Ti4GeC2Sb [P-6m2]
functional: r2SCAN
volume-specific absorption cross-section σ_abs/V of a small sphere in H₂O (400–700 nm): 15 μm²/μm³
volume-specific absorption cross-section σ_abs/V of a small sphere in H₂O (700–1350 nm): 6.3 μm²/μm³

NbCr₃Ga₂C₂ [#156]
functional: r2SCAN
volume-specific absorption cross-section σ_abs/V of a small sphere in H₂O (400–700 nm): 12 μm²/μm³
volume-specific absorption cross-section σ_abs/V of a small sphere in H₂O (700–1350 nm): 4.7 μm²/μm³

TiFeNiIr [#47]
functional: r2SCAN
volume-specific absorption cross-section σ_abs/V of a small sphere in H₂O (400–700 nm): 7.7 μm²/μm³
volume-specific absorption cross-section σ_abs/V of a small sphere in H₂O (700–1350 nm): 2.8 μm²/μm³

Y₂SnTe [#166]
functional: r2SCAN+rVV10
volume-specific absorption cross-section σ_abs/V of a small sphere in H₂O (400–700 nm): 15 μm²/μm³
volume-specific absorption cross-section σ_abs/V of a small sphere in H₂O (700–1350 nm): 6.2 μm²/μm³

FeCuP [#129]
functional: r2SCAN
volume-specific absorption cross-section σ_abs/V of a small sphere in H₂O (400–700 nm): 15 μm²/μm³
volume-specific absorption cross-section σ_abs/V of a small sphere in H₂O (700–1350 nm): 3.8 μm²/μm³

BaCuGa₆ [#123]
functional: r2SCAN
volume-specific absorption cross-section σ_abs/V of a small sphere in H₂O (400–700 nm): 12 μm²/μm³
volume-specific absorption cross-section σ_abs/V of a small sphere in H₂O (700–1350 nm): 4.6 μm²/μm³

Cr₂ZnC [#194]
functional: r2SCAN
volume-specific absorption cross-section σ_abs/V of a small sphere in H₂O (400–700 nm): 13 μm²/μm³
volume-specific absorption cross-section σ_abs/V of a small sphere in H₂O (700–1350 nm): 4.4 μm²/μm³

HoAl [Pbcm]
functional: r2SCAN
volume-specific absorption cross-section σ_abs/V of a small sphere in H₂O (400–700 nm): 17 μm²/μm³
volume-specific absorption cross-section σ_abs/V of a small sphere in H₂O (700–1350 nm): 4.6 μm²/μm³

CuAg9 [Pmmm]
functional: r2SCAN
volume-specific absorption cross-section σ_abs/V of a small sphere in H₂O (400–700 nm): 51 μm²/μm³
volume-specific absorption cross-section σ_abs/V of a small sphere in H₂O (700–1350 nm): 0.39 μm²/μm³

Ca₅Sb₃O [#140]
functional: r2SCAN+rVV10
volume-specific absorption cross-section σ_abs/V of a small sphere in H₂O (400–700 nm): 6.4 μm²/μm³
volume-specific absorption cross-section σ_abs/V of a small sphere in H₂O (700–1350 nm): 2.9 μm²/μm³

RhZn₃ [#139]
functional: r2SCAN
volume-specific absorption cross-section σ_abs/V of a small sphere in H₂O (400–700 nm): 20 μm²/μm³
volume-specific absorption cross-section σ_abs/V of a small sphere in H₂O (700–1350 nm): 5.9 μm²/μm³

DyOs₂Si₂ [#139]
functional: r2SCAN
volume-specific absorption cross-section σ_abs/V of a small sphere in H₂O (400–700 nm): 18 μm²/μm³
volume-specific absorption cross-section σ_abs/V of a small sphere in H₂O (700–1350 nm): 8.4 μm²/μm³